First-principles data

Task: estimate the PBEsol on rescaled r2SCAN geometries result for brittle cleavage along a (100) sheet of Mn solutes occupying Cu lattice sites in copper [Fm-3m, No. 225] (Mn coverage 3.92 atoms nm⁻² or 1 per 4 primitive 1×1 cells, no net cell charge, cleavage through a 1.79 Å interlayer gap) (remark: not checked against measurements).
Answer: W_sep(with Mn) − W_sep(pure) per Mn atom for rigid cleavage 0.14 eV, maximum traction under rigid separation (estimated at the r2SCAN peak-traction opening) 25.0 GPa and relative change in peak traction compared with the pure crystal, estimated at the r2SCAN peak opening 0.3 %

Q: What does PBEsol on rescaled r2SCAN geometries give for cleavage through a sheet of Mn on Ru sites in the (0001) plane of Ru [P63/mmc] (3.95 Mn per nm² or 1 per 4 primitive cells of the plane, neutral cell, cut between atomic planes 2.13 Å apart) (remark: not checked against measurements)?
A: The W_sep(with Mn) − W_sep(pure) per Mn atom for rigid cleavage is -0.19 eV, the maximum traction under rigid separation (estimated at the r2SCAN peak-traction opening) is 40.9 GPa and the relative change in peak traction compared with the pure crystal, estimated at the r2SCAN peak opening is -2.9 %.